Relaxed structures from a DFT study of CH3N(CH)CH2 adsorbed on Al-terminated NiAl(100)

They can include metastable forms and reference structures, such as a clean host or a free molecule. Learned potentials proposed many of the starting structures, and made any amorphous part.

A slab (Al48C3H6NNi36), relaxed in rev-vdW-DF2 with the first 48 atoms held:
94
Lattice="10.3862 0 0 -3.9947 9.5872 0 0 0 27.5" pbc="T T F"
Al 1.997 0.4 6
Al 5.992 1.198 6
Al -0.399 1.997 6
Al 3.595 2.796 6
Al 7.59 3.595 6
Al 1.198 4.394 6
Al 5.193 5.193 6
Al -1.198 5.992 6
Al 2.796 6.791 6
Al 6.791 7.59 6
Al 0.399 8.389 6
Al 4.394 9.188 6
Ni 0 0 7.44
Ni 3.995 0.799 7.44
Ni 7.989 1.598 7.44
Ni 1.598 2.397 7.44
Ni 5.593 3.196 7.44
Ni -0.799 3.995 7.44
Ni 3.196 4.794 7.44
Ni 7.19 5.593 7.44
Ni 0.799 6.392 7.44
Ni 4.794 7.19 7.44
Ni -1.598 7.989 7.44
Ni 2.397 8.788 7.44
Al 1.997 0.4 8.881
Al 5.992 1.198 8.881
Al -0.399 1.997 8.881
Al 3.595 2.796 8.881
Al 7.59 3.595 8.881
Al 1.198 4.394 8.881
Al 5.193 5.193 8.881
Al -1.198 5.992 8.881
Al 2.796 6.791 8.881
Al 6.791 7.59 8.881
Al 0.399 8.389 8.881
Al 4.394 9.188 8.881
Ni 0 0 10.321
Ni 3.995 0.799 10.321
Ni 7.989 1.598 10.321
Ni 1.598 2.397 10.321
Ni 5.593 3.196 10.321
Ni -0.799 3.995 10.321
Ni 3.196 4.794 10.321
Ni 7.19 5.593 10.321
Ni 0.799 6.392 10.321
Ni 4.794 7.19 10.321
Ni -1.598 7.989 10.321
Ni 2.397 8.788 10.321
Al 2.011 0.36 11.758
Al 5.997 1.185 11.775
Al -0.402 2.006 11.766
Al 3.633 2.798 11.756
Al 7.572 3.607 11.765
Al 1.184 4.413 11.778
Al 5.168 5.184 11.763
Al -1.196 6.029 11.794
Al 2.774 6.756 11.775
Al 6.802 7.625 11.772
Al 0.397 8.358 11.81
Al 4.41 9.203 11.762
Ni 1.661 2.372 13.05
Ni 7.996 1.634 13.248
Ni -0.825 4.016 13.196
Ni 7.137 5.65 13.169
Ni 4.786 7.197 13.174
Ni 2.446 8.729 13.185
Ni 0.03 0.073 13.293
Ni 3.979 0.8 13.27
Ni 5.601 3.176 13.279
Ni 3.136 4.729 13.299
Ni 0.78 6.307 13.42
Ni -1.596 8.027 13.394
Al 6.038 1.137 14.588
Al -0.485 2.034 14.648
Al 7.557 3.662 14.612
Al 5.183 5.229 14.583
Al -1.276 5.954 14.646
Al 2.827 6.754 14.624
Al 6.741 7.617 14.616
Al 0.459 8.406 14.642
Al 4.402 9.175 14.6
Al 1.976 0.529 14.655
Al 3.678 2.814 14.681
Al 1.163 4.197 14.711
C 0.722 2.708 16.092
N 1.792 1.664 16.391
C 3.125 2.335 16.573
H 3.831 1.607 17.01
H 0.315 3.075 17.052
H 3.002 3.174 17.28
H 0.414 0.418 17.413
C 1.402 0.87 17.583
H 2.143 0.075 17.753
H 1.358 1.523 18.47

A slab (Al48C3H6NNi36), relaxed in rev-vdW-DF2 with the first 48 atoms held:
94
Lattice="10.3862 0 0 -3.9947 9.5872 0 0 0 27.5" pbc="T T F"
Al 1.997 0.4 6
Al 5.992 1.198 6
Al -0.399 1.997 6
Al 3.595 2.796 6
Al 7.59 3.595 6
Al 1.198 4.394 6
Al 5.193 5.193 6
Al -1.198 5.992 6
Al 2.796 6.791 6
Al 6.791 7.59 6
Al 0.399 8.389 6
Al 4.394 9.188 6
Ni 0 0 7.44
Ni 3.995 0.799 7.44
Ni 7.989 1.598 7.44
Ni 1.598 2.397 7.44
Ni 5.593 3.196 7.44
Ni -0.799 3.995 7.44
Ni 3.196 4.794 7.44
Ni 7.19 5.593 7.44
Ni 0.799 6.392 7.44
Ni 4.794 7.19 7.44
Ni -1.598 7.989 7.44
Ni 2.397 8.788 7.44
Al 1.997 0.4 8.881
Al 5.992 1.198 8.881
Al -0.399 1.997 8.881
Al 3.595 2.796 8.881
Al 7.59 3.595 8.881
Al 1.198 4.394 8.881
Al 5.193 5.193 8.881
Al -1.198 5.992 8.881
Al 2.796 6.791 8.881
Al 6.791 7.59 8.881
Al 0.399 8.389 8.881
Al 4.394 9.188 8.881
Ni 0 0 10.321
Ni 3.995 0.799 10.321
Ni 7.989 1.598 10.321
Ni 1.598 2.397 10.321
Ni 5.593 3.196 10.321
Ni -0.799 3.995 10.321
Ni 3.196 4.794 10.321
Ni 7.19 5.593 10.321
Ni 0.799 6.392 10.321
Ni 4.794 7.19 10.321
Ni -1.598 7.989 10.321
Ni 2.397 8.788 10.321
Al 1.978 0.403 11.747
Al 0.395 8.382 11.74
Al 5.997 1.22 11.773
Al -0.403 1.993 11.789
Al 3.61 2.81 11.776
Al 7.602 3.581 11.784
Al 1.202 4.387 11.785
Al 5.189 5.194 11.778
Al -1.197 5.98 11.761
Al 2.802 6.788 11.769
Al 6.783 7.58 11.768
Al 4.39 9.202 11.788
Ni 3.958 0.768 13.17
Ni 1.639 2.385 13.243
Ni 7.192 5.561 13.234
Ni 0.805 6.404 13.208
Ni -1.602 7.997 13.18
Ni 2.359 8.806 13.186
Ni 6.394 9.556 13.24
Ni 5.639 3.249 13.289
Ni -0.807 3.984 13.285
Ni 3.206 4.807 13.313
Ni 4.792 7.181 13.257
Ni 7.976 1.624 13.366
Al 1.999 0.371 14.615
Al 5.923 1.176 14.587
Al -0.349 1.969 14.615
Al 3.632 2.757 14.606
Al 1.19 4.397 14.631
Al -1.181 6.034 14.577
Al 2.765 6.841 14.616
Al 6.814 7.563 14.633
Al 0.379 8.392 14.605
Al 4.373 9.166 14.636
Al 7.615 3.629 14.745
Al 5.181 5.214 14.692
C 5.736 5.61 16.563
C 7.332 3.774 16.775
H 6.711 2.895 17.037
H 5.276 6.444 17.114
H 8.285 3.666 17.315
N 6.655 4.97 17.273
H -2.18 5.858 18.371
C 7.169 5.513 18.527
H 6.554 6.361 18.848
H 7.171 4.734 19.303
